DFT results

compound	symmetry	case	functional	remark	result
a-InGaZnO (In:Ga:Zn = 3:1:2)	-	Zn atom (bonded to 4 O at 1.91 to 2.15 Å), defect-free, quenched sample 6	DFT (r2SCAN)	such values missed their lab check; a learned potential made the glass	⁶⁷Zn quadrupole coupling constant (C_Q) -24.2 MHz; EFG asymmetry parameter η 0.36
surface step NbCl5* + Si* ⟶ NbCl4* + SiCl* on NbSi2(10-12) terminated by Si	-	-	r2SCAN+rVV10//rev-vdW-DF2	the same calculation in rev-vdW-DF2 missed its lab check; the saddle has no imaginary mode on a rigid slab	Ea relative to separately adsorbed reactants 1.04 eV
elementary step SiHCl3* → SiCl3* + H* over the silicon-terminated (021) facet of C49-phase TiSi2 (axis convention a < c < b)	-	-	RPBE//rev-vdW-DF2	-	transition-state energy referenced to the vapour-phase reactant 0.70 eV
CoCp2 adsorbed on bare monoclinic ZrO2(-111)	-	coverage 0.75 per nm², intact	r2SCAN+rVV10	-	total Bader charge summed over the adsorbate atoms, net of nuclear charge 0.07 e; vacuum-level change caused by the adsorbate -0.68 eV; absolute value of the Hirshfeld magnetic moment on the adsorbate 0.95 μB
gaseous Ga(CF3)⁺	-	doublet, cation of: (trifluoromethyl)gallium	ωB97X-D3(BJ)	-	Hirshfeld atomic charge of Ga 0.79 e; sum of Hirshfeld atomic charges over the CF3 group 0.21 e; integrated spin density on the Ga atom (Hirshfeld partitioning) 0.24; Hirshfeld spin population of the trifluoromethyl group 0.76
AlH3(N(CH3)3) adsorbed on Al/Ni-terminated NiAl(110)	-	-	optB88-vdW//rev-vdW-DF2	the same calculation in rev-vdW-DF2 missed its lab check on binding energies	Gibbs adsorption energy within the harmonic approximation at 200 °C and 10 Pa -0.53 eV; Gibbs adsorption energy within the harmonic approximation at 300 °C and 10 Pa -0.27 eV; Gibbs adsorption energy within the harmonic approximation at 400 °C and 10 Pa -0.01 eV
Si(100)-(2×1) passivated with one F per dimer atom (two per dimer)	-	etch step (*Ge)SiF3 + F(g) → *Ge• + SiF4(g) (F• breaking the last Si-Ge back bond, from the Si side; once the site has reacted with 2 F2; Ge in place of two of the site's Si neighbours), 1.18 nm² cell	rev-vdW-DF2//r2SCAN+rVV10	r2SCAN+rVV10 missed its lab check on barriers; no saddle was found; other bonds change too; semilocal DFT tends to lower or remove radicals' barriers	overall barrier including desorption (largest rise from any state to a later one) 0.36 eV
SrTiO3/LaScO3 superlattice (perovskite structure, (111) orientation)	-	1 and 1 cation planes in turn, stress-free, space group Pc, pseudocubic axes a ≤ b ≤ c	r2SCAN+rVV10	this method missed its lab check; the cell is polar, so this may be a frozen ferroelectric's response; omits the quantum motion that keeps real SrTiO3 non-polar	frequency of the a-polarised soft phonon 136 cm⁻¹; soft-mode wavenumber along b 162 cm⁻¹; soft TO mode frequency for E ∥ c 162 cm⁻¹; soft-mode fraction of the ionic dielectric tensor component ε_ion,aa 0.17; soft-mode fraction of the ionic dielectric constant along b 0.12; proportion of the ionic dielectric response along c arising from the soft phonon 0.12
reaction 13/6 MoSi2(s) + Mo((CH3)3CN)2(N(CH3)2)2(g) → Si3N4(s) + 19/6 MoC(s) + 4/3 SiC(s) + 15/2 CH4(g)	-	-	optB88-vdW//rev-vdW-DF2	this method missed its lab check, putting depositions too far uphill	ZPE-uncorrected reaction energy (electronic energies only) -10.77 eV; reaction Gibbs energy at 200 °C with all gaseous species at partial pressures of 1 bar -14.96 eV; reaction Gibbs energy at 300 °C with all gaseous species at partial pressures of 1 bar -15.68 eV; reaction Gibbs energy at 400 °C with all gaseous species at partial pressures of 1 bar -16.39 eV
thermal ALD of Mo on Mo(110) from MoI4, then H2O	-	doses: 10 Pa for 2 s then 100 Pa for 10 s, with 5 s purges	a mean-field microkinetic model on optB88-vdW//rev-vdW-DF2 (worse than guessing on published processes)	this model missed its lab check; saturation is unsure, as dense layers rebuild the surface; no growth of Mo, with solid MoO2 favoured; that may be false, as this functional puts deposition too far uphill; not yet steady	net growth per cycle (GPC) of Mo at 100 °C 0.00 atoms/nm²
wurtzite AlN with P on 4.17% of the anion sites	-	stress-free, Al48P2N46 cell	DFT-LDA	the same calculation in r2SCAN+rVV10 missed its lab check	optical dielectric constant normal to the c-axis 4.69; εzz^∞ (z ∥ c) 4.99
amorphous Ga-Zn oxide (Ga:Zn = 5:1)	-	O atom (bonded to 3 Ga and 1 Zn at 1.87 to 2.18 Å), defect-free, quenched sample 1	LAK on r2SCAN geometries	such values missed their lab check; a learned potential made the glass	¹⁷O quadrupolar coupling constant C_Q 2.42 MHz
Au vacancy on Au-terminated fluorite AuAl2(100)	-	ideal cut, lowest-energy termination	RPBE + transition-state theory with r2SCAN vibrations	the same calculation in r2SCAN missed its lab check on pure metals' adatoms; its lowest form is 2 × Au vacancy plus Au on Al's site plus Al adatom; a lower path may exist; this ideal face wouldn't be stable in equilibrium	log10[D_defect (cm²/s)] at T = 300 °C -9.1; log10(δD_s / cm³ s⁻¹) at 100 °C, stoichiometric crystal -20.8; log10(δD_s / cm³ s⁻¹) at 300 °C, stoichiometric crystal -16.4; log10(δD_s / cm³ s⁻¹) at 400 °C, stoichiometric crystal -15.1
a-InGaZnO4 at a low density of 5.53 g/cm³	-	In atom (bonded to 5 O; to 6 O without the defect; 2.45 Å from the defect) at an O vacancy holding one H (charge +1; as H on metal; the missing O was bonded to 3 In and 1 Ga; nearest metals Ga at 1.9 Å, In at 2.5 Å, In at 2.5 Å, In at 2.6 Å and Ga at 3.3 Å)	DFT (r2SCAN)	such values missed their lab check, which had only other elements; a learned potential made the glass	¹¹⁵In C_Q 421 MHz; EFG asymmetry parameter η 0.30
amorphous Ga2O3	-	O atom (of a hydroxyl; neighbours Ga at 1.92 Å (which has 4 O), Ga at 1.93 Å (5 O); H at 0.968 Å; 0.97 Å from the defect) at interstitial H (charge +1; as a hydroxyl; nearest metals Ga at 2.5 Å, Ga at 2.6 Å, Ga at 2.9 Å, Ga at 3.0 Å and Ga at 3.3 Å), 1 eV broadening, energy scale calibrated to ZnO's measured peak	LAK with a full core hole on r2SCAN geometries	such values missed their lab check; a learned potential made the glass	O K-edge onset energy (σ = 0.25 Mb) 534.34 eV; intensity-weighted mean energy of the O K-edge absorption (528–548 eV) 539.46 eV; energy of the 1st of 2 peaks in the oxygen K-edge X-ray absorption spectrum 536.3 eV; O K-edge absorption peak energy (2nd of 2 peaks) 543.0 eV
uncovered, distorted (100) face of TaN in its cubic phase	-	surface Ta atom (bonded to 5 N, and to O of the adsorbate; 0.7 Å below the adsorbate-free surface's top heavy atom; one of 2 alike) beside intact adsorbed acetylacetone (enol), coverage 0.65 per nm²	PBEsol ΔSCF on r2SCAN+rVV10 geometries	its lab check passed, but had no case like this; the thin slab distorts; the surface is metastable, as it has a lower form; the slab is probably too thin, so it may be 0.4 eV off; its calibration, in a metal, may not carry over; at best metastable, as a reacted form is lower	Ta 4f7/2 core-level binding energy relative to EF (calibrated against one experimental peak) 23.93 eV
F-covered amorphous HfO2 (6.7 F atoms/nm²)	-	ligand transfer F* + SiCl4 → Cl* + SiFCl3, which hands Cl to a top Hf atom (originally bonded to 5 F and 1 O), 1.19 nm² cell	rev-vdW-DF2//r2SCAN+rVV10	not checked against measurements; one patch of a glass that a learned potential made; the surface is metastable, as it has a lower form	E_ads before reaction (negative = bound) -0.49 eV; ΔE (separated reactants → separated products) -0.22 eV; energy change from the separated reactants to the products as adsorbed, desorption not included -0.38 eV; energy to desorb the gaseous product 0.16 eV
Ti2N	P42/mnm	dissolved Al, rich limits set by the pure elements or spontaneous vacancies, ignoring other compounds	DFT (r2SCAN)	this method missed its lab check	Ti-rich equilibrium activation enthalpy of diffusion via V_Ti, with its most stable site as the zero of energy 5.98 eV; equilibrium Ea for Ti-vacancy-assisted diffusion from the ground-state site, N-rich 3.77 eV
GaN (gallium(III) nitride)	-	palladium on the gallium site (PdGa), net spin 2 μB at charge +1 and 3 μB at charge 0	HISS	such values missed their lab check	reorganization energy in charge state +1, from the optimized geometry of charge state 0 0.51 eV; Huang–Rhys factor in charge state +1, starting from the geometry of charge state 0 9.8; effective phonon frequency ħΩ for charge state +1 in the +1/0 configuration coordinate diagram 44 meV; reorganization energy in charge state 0, from the optimized geometry of charge state +1 0.57 eV; Huang–Rhys factor in charge state 0, starting from the geometry of charge state +1 11; effective phonon frequency ħΩ for charge state 0 in the +1/0 configuration coordinate diagram 45 meV
gaseous InMe3(NHMe2)	-	name: (dimethylamine)trimethylindium	binary-encounter-Bethe (BEB) theory on Hartree-Fock orbitals with an ωB97M-V threshold	not checked against measurements	ionization rate constant Kiz for Maxwellian electrons at Te = 2 eV 8.1e-16 m³/s; ionization rate constant Kiz for Maxwellian electrons at Te = 3 eV 5.3e-15 m³/s; ionization rate constant Kiz for Maxwellian electrons at Te = 5 eV 3.1e-14 m³/s; ionization rate constant Kiz for Maxwellian electrons at Te = 10 eV 1.5e-13 m³/s
gas-phase ion-pair formation e⁻ + SnH3(OiPr) → SnH3⁻ + OiPr⁺ (rearranged) + e⁻	-	-	B2GP-PLYP-D3(BJ)//ωB97X-D3(BJ)	not checked against measurements	0 K thermochemical limit for the reaction 7.17 eV
Si-doped rocksalt Al0.75Sc0.25N with Si on 6.25% of cation sites and charge-compensating cation vacancies on 2.08%	-	stress-free, one quasi-random Al32Sc12Si3N48 cell	HSE06 on r2SCAN+rVV10 geometries	this method missed its lab check	calculated bandgap (counting any defect levels) 2.94 eV
ferroelectric lithium tantalate	R3c	gallium on the lithium site (GaLi), with the pure elements as reservoirs	hybrid DFT (HSE06)	not checked against measurements	defect formation energy at mid-gap 0.12 eV; most stable charge state with the Fermi level at midgap 2 e; defect formation energy at the valence band maximum (q = +2) -5.37 eV; defect formation energy at the valence band maximum (q = 0) 4.76 eV
isolated system of one neutral selenium atom and one neutral indium atom	-	lowest electronic state found, the interaction energy over the bare nuclei's repulsion	scalar-relativistic r2SCAN	not checked against measurements	screening function at an interatomic distance of 1.4 Å 0.00177; screening function at an interatomic distance of 1.5 Å 0.00118; screening function at an interatomic distance of 1.6 Å 0.000741; screening function at an interatomic distance of 1.8 Å 0.000175; screening function at an interatomic distance of 2 Å -0.000123; screening function at an interatomic distance of 2.2 Å -0.000262